At the HSE06 level, Cs2FO3Ta (No. 1) shows a calculated least direct gap of 4.01 eV and a calculated band gap with spin-orbit coupling of 3.81 eV.
At the LDA level, RbVB2O6 (Cc) shows a calculated least direct gap of 2.52 eV.
According to HSE06, AlWO3F3 (R3) has a calculated least direct gap of 5.56 eV.
At the HSE06 level, BaB2Se4 (Cccm) shows a calculated least direct gap of 2.73 eV.